DFT results

We ran HSE06 ΔSCF on r²SCAN geometries on a Zn atom (with a share of the trapped electrons; neighbours O at 1.95, 1.95 and 2.02 Å; nearest metal Ga at 2.51 Å; 1.42 Å from the defect) at an O vacancy (charge 0; the missing O was bonded to 1 Ga and 3 Zn; nearest metals Zn at 1.4 Å, Ga at 1.7 Å, Zn at 1.9 Å, Zn at 2.4 Å and Zn at 3.4 Å) in amorphous Ga-Zn oxide (Ga:Zn = 1:2) (remark: not checked against measurements; a learned potential made the glass) and found that its core-level Zn 2p binding-energy shift (relative to its element's mean in the defect-free film) is -0.42 eV.